When Na3H5Se4O16 (#2) is calculated with r2SCAN, the mean Bader atomic volume of sodium is 8.5 Å^3, the mean Bader atomic volume of hydrogen is 1.4 Å^3, the mean Bader atomic volume of selenium is 8.3 Å^3 and the mean Bader atomic volume of oxygen is 17.6 Å^3.

We ran r2SCAN on HfNiPtGa (F-43m) and found that its mean Bader atomic volume of hafnium is 12.3 Å^3, its mean Bader atomic volume of nickel is 13.9 Å^3, its mean Bader atomic volume of platinum is 21.4 Å^3 and its mean Bader atomic volume of gallium is 13.3 Å^3.

We ran r2SCAN on SrHfO3 (P4mm) and found that its mean Bader atomic volume of strontium is 17.3 Å^3, its mean Bader atomic volume of hafnium is 9.5 Å^3 and its mean Bader atomic volume of oxygen is 14.4 Å^3.

When C6H9N3O5 (#2) is calculated with r2SCAN+rVV10, the mean Bader atomic volume of carbon is 7.2 Å^3, the mean Bader atomic volume of hydrogen is 3.3 Å^3, the mean Bader atomic volume of oxygen is 16.5 Å^3 and the mean Bader atomic volume of nitrogen is 14.9 Å^3.

We ran r2SCAN on Y3AuGa12 (P4/mmm) and found that its mean Bader atomic volume of yttrium is 15.5 Å^3, its mean Bader atomic volume of gold is 21.7 Å^3 and its mean Bader atomic volume of gallium is 19.5 Å^3.

We ran r2SCAN+U+rVV10 on titanium(III) oxybromide (TiOBr) (#59) and found that its mean Bader atomic volume of titanium is 9.1 Å^3, its mean Bader atomic volume of oxygen is 13.3 Å^3 and its mean Bader atomic volume of bromine is 34.2 Å^3.

We ran r2SCAN on Zr3Zn4In2 (#12) and found that its mean Bader atomic volume of zirconium is 16.7 Å^3, its mean Bader atomic volume of zinc is 17.7 Å^3 and its mean Bader atomic volume of indium is 23.6 Å^3.

When Y2Ti2O5Te2 (#139) is calculated with r2SCAN+rVV10, the mean Bader atomic volume of yttrium is 13.5 Å^3, the mean Bader atomic volume of titanium is 7.6 Å^3, the mean Bader atomic volume of oxygen is 14.9 Å^3 and the mean Bader atomic volume of tellurium is 38.6 Å^3.

When Ba3Sn4Bi4 (#71) is calculated with r2SCAN+rVV10, the mean Bader atomic volume of barium is 31.2 Å^3, the mean Bader atomic volume of tin is 34.7 Å^3 and the mean Bader atomic volume of bismuth is 41.7 Å^3.

When K3Cu2HP4O14 (#2) is calculated with r2SCAN+U, the mean Bader atomic volume of potassium is 18.9 Å^3, the mean Bader atomic volume of copper is 10.8 Å^3, the mean Bader atomic volume of hydrogen is 1.1 Å^3, the mean Bader atomic volume of phosphorus is 2.9 Å^3 and the mean Bader atomic volume of oxygen is 16.0 Å^3.

When Sr4Nb3O10 (#139) is calculated with r2SCAN, the mean Bader atomic volume of strontium is 16.8 Å^3, the mean Bader atomic volume of niobium is 9.7 Å^3 and the mean Bader atomic volume of oxygen is 13.8 Å^3.

When Zr4Ir3 (#166) is calculated with r2SCAN, the mean Bader atomic volume of zirconium is 14.3 Å^3 and the mean Bader atomic volume of iridium is 26.7 Å^3.